Simulation summary

According to optB88-vdW//rev-vdW-DF2, the reaction CH3CH2CH2CH3(a) → CH3CH2CH2CH2(a) + H(a) on Al-terminated γ-TiAl(110) (remark: not checked against measurements) has a reaction energy (each species adsorbed separately) of 0.20 eV.
At the r2SCAN on r2SCAN+rVV10 geometries level, the adsorbed product of the step O-H* + O-Hf(NMe2)3* → (O)2Hf(NMe2)2* + HNMe2 (earlier: Hf(NMe2)4 binds at O-H and loses NMe2 as HNMe2) on hexagonal La2O3(0001) hydroxylated to 10.0 OH groups/nm² (adsorbate coverage of 0.83 per nm²) (remark: one of several forms of this termination; the surface is metastable, as it has a lower form; the product may have lower forms) shows a shift of the vacuum level by the adsorbate (relative to the adsorbate-free surface) of 0.72 eV.
According to r2SCAN+rVV10, the removal of one surface atom as Si(g) on Si0.5Ge0.5(100), with OH on each dimer's Si and H on its Ge, on alternate sides of the row (1.23 nm^2 surface supercell) (remark: not checked against measurements; an upper bound; one random arrangement of the alloy) has a removal energy (at the easiest site found, with any ligands taken from the surface) of 6.33 eV.
At the rev-vdW-DF2 level, ZnF on W(110) (remark: some starts fell apart, so it may be short-lived) shows a shortest bond from adsorbate Zn to surface W of 2.53 Å, a shortest bond from adsorbate F to surface W of 2.07 Å and a Zn-F bond length within the adsorbate of 2.08 Å.
At the r2SCAN+rVV10 level, the reaction aniline → NHPh* + H* (by N-H scission) on aminated monoclinic HfO2(001) with 3.8 × 10¹⁴ cm⁻² bridging NH2 and 3.8 × 10¹⁴ cm⁻² bridging OH (simulation cell cross-section 1.06 nm²) (remark: the slab has a lower form) shows a H-N distance at the transition state (a bond that the reaction forms) of 1.23 Å, a N-Hf distance at the transition state (a bond that the reaction forms) of 2.32 Å, a N-H distance at the transition state (a bond that the reaction breaks) of 1.40 Å and a lower bound on the transition state's imaginary frequency of 919 cm-1.
At the LAK on r2SCAN geometries level, a Zn atom (bonded to 4 O; 3.15 Å from the defect) at an O vacancy holding one H (charge -1; as H on metal; the missing O was bonded to 2 In and 1 Zn; nearest metals In at 2.0 Å, In at 2.1 Å, Zn at 2.7 Å, Zn at 3.5 Å and In at 3.6 Å) in amorphous InGaZnO4 with a low mass density of 5.53 g cm⁻³ (remark: such values missed their lab check; a learned potential made the glass; it may ionize in a larger cell; metals trap two of the electrons, and in HSE06 such forms are almost never as stable as charge +1) shows a quadrupole coupling C_Q of ⁶⁷Zn of -21.4 MHz.
At the PBEsol on r2SCAN+rVV10 geometries level, (Zn, H) co-doped rutile TiO2 (1 Ti-site Zn and 2 interstitial H in 8 f.u.) (space group Cm, lowest-energy configuration sampled, fully relaxed at zero pressure, a ≤ b in the parent rutile frame) (remark: not checked against measurements) shows a mean Born effective charge of O along a of -2.66 e, a mean Born effective charge of O along b of -2.70 e, a mean Born effective charge of O along c of -3.23 e, a mean Born effective charge of H along a of 0.80 e, a mean Born effective charge of H along b of 0.53 e and a mean Born effective charge of H along c of 0.41 e.
At the DFT-PBEsol level, Te-substituted Pca2₁ HfO2, 12.5% of cation sites (stress-free, one Hf28Te4O64 SQS, monodomain, 1 = long axis, 3 = polarization direction with fluorite as the nonpolar reference) (remark: not checked against measurements) shows an elastic constant C11 of 354 GPa, an elastic constant C22 of 353 GPa, an elastic constant C33 of 355 GPa, an elastic constant C23 of 124 GPa, an elastic constant C13 of 115 GPa and an elastic constant C12 of 150 GPa.
At the DFT-r2SCAN level, a random wurtzite Zn0.917Cd0.083O alloy shows a mean Bader charge of Zn of 1.29 e, a mean Bader charge of Cd of 1.22 e and a mean Bader charge of O of -1.28 e.
According to r2SCAN+rVV10 on rev-vdW-DF2 geometries, an ordered monolayer of the phosphonic acid C12H27O3P (R-PO(OH)2 → RPO3H* + ½ H2, R = dodecyl) on unmodified cobalt (0001) (grafting density 3.17 molecules/nm², 1 per simulation cell) (remark: this kind of calculation missed its lab check; such changes were mostly too negative) has a change in work function on coating of -1.15 eV.
At the DFT-r2SCAN level, Ta solute atom at the [1-10]-axis Σ11 symmetric tilt CSL boundary on the (113) plane of fcc Ir (solute at the most compressed Ir site of the GB, 1 atom per 0.86 nm²) (remark: this method missed its lab check) shows a segregation energy from a substitutional site in bulk Ir (negative if bound) of 0.07 eV.
At the r2SCAN (VASP) level, Bi substituting for As at an intrinsic stacking fault (ISF) on (111) in cubic gallium monoarsenide (F-43m, No. 216) (net charge 0, measured from its energy on the bulk site) (remark: not checked against measurements) shows a site energy (0.4 Å from the fault's middle towards the anion face, in hexagonal stacking) of -0.036 eV, a site energy (2.9 Å from the fault's middle towards the cation face, in hexagonal stacking) of -0.028 eV, a site energy (3.7 Å from the fault's middle towards the anion face, in cubic stacking) of -0.006 eV and a site energy (10.2 Å from the fault's middle towards the anion face, in cubic stacking) of 0.000 eV.